DFT results

GGA-PBEsol predicts that trigonal Ca₂YTe₃ in P-3m1, #164 has a softest optical mode frequency at q = 0 (negative if unstable) of 73.45 cm^-1. PET-MAD-S 1.6 (machine-learned potential) gives orthorhombic ordered NbSn₁.₅Ge₀.₅ in Fdd2, #43 a softest optical mode frequency at q = 0 (negative if unstable) of 51.82 cm^-1.